DFT results

Q: What does optB88-vdW//rev-vdW-DF2 give for BH3* on F-precovered Ir(111), 13.6 F nm⁻² (supercell area of 1.03 nm²) (remark: the same calculation in rev-vdW-DF2 missed its lab check on clean surfaces; it binds differently on the clean surface)?
A: The ΔE_ads relative to the clean surface (positive = weaker adsorption) is 2.25 eV.

Q: What does optB88-vdW//rev-vdW-DF2 give for CH3 on ethylbenzene-modified Mo(110) (1.7 ethylbenzene molecules nm⁻²) (1.75 nm² cell, PhEt: ethylbenzene) (remark: the same calculation in rev-vdW-DF2 missed its lab check on clean surfaces; the search may have missed a lower arrangement of the layer; the clean surface's cell may differ in width)?
A: The ΔE_ads relative to the clean surface (positive = weaker adsorption) is 0.06 eV.

Task: estimate the RPBE//rev-vdW-DF2 result for Ru(CH2C(CH)CH2) adsorbed on Ru(0001) precovered with 11.8 O per nm² (supercell area of 1.02 nm²) (remark: the same calculation in rev-vdW-DF2 missed its lab check on clean surfaces; it binds differently on the clean surface).
Answer: ΔE_ads relative to the clean surface (positive = weaker adsorption) 2.20 eV

Task: estimate the RPBE//rev-vdW-DF2 result for Rh(CH2CHCH2)3* on O-precovered Rh(111), 5.1 O nm⁻² (supercell area of 1.57 nm²) (remark: the same calculation in rev-vdW-DF2 missed its lab check on clean surfaces; it may split as it lands).
Answer: ΔE_ads relative to the clean surface (positive = weaker adsorption) 0.05 eV

Task: estimate the RPBE//rev-vdW-DF2 result for Ni(CH2CHCH2)Cp adsorbed on Al/Ni-terminated NiAl(110) precovered with 12.8 Al per nm² (0.94 nm² cell) (remark: the same calculation in rev-vdW-DF2 missed its lab check on clean surfaces; it binds differently on the clean surface).
Answer: ΔE_ads relative to the clean surface (positive = weaker adsorption) -0.15 eV